PBEsol run on Pt2Ni3 (I4/mmm), (101) surface, 10.6 Å film finished: theoretical band gap = 0.00 eV
HSE06 run on Ir1 P1 Te1(001) slab (P2_1/c, no. 14), 6.0 Å film finished: theoretical band gap = 0.00 eV
HSE06 run on Pb2 Se1 Sn2 Te3 (C2/m, no. 12) finished: theoretical band gap = 0.55 eV
PBEsol run on dhcp FeH (P63/mmc), (11-20) surface, 5.2 Å film finished: theoretical band gap = 0.00 eV
HSE06 run on Ir4 Nb3 Zn1 (P4/mmm, no. 123) finished: theoretical band gap = 0.00 eV
LDA run on MgZrZn2, (110) film, about 12 Å thick finished: theoretical band gap = 0.00 eV
AM05 run on Y4Co3Ga (Pmm2) finished: theoretical band gap = 0.00 eV
HSE06 run on SrPdP (I41md), (100) surface, 8.4 Å film finished: theoretical band gap = 0.00 eV
PBEsol run on ordered Mg1.5Zn4.5Al(010) slab (Immm, no. 71), 9.5 Å film finished: theoretical band gap = 0.00 eV
HSE06 run on Ge4 Ir1 Pt1, thin film exposing the (110) face, about 8 Å thick finished: theoretical band gap = 0.00 eV
evGW@r²SCAN run on AgHgSI (Pmma) finished: theoretical band gap = 2.70 eV
HISS run on CaC4O4 (I41/amd) finished: theoretical band gap = 6.31 eV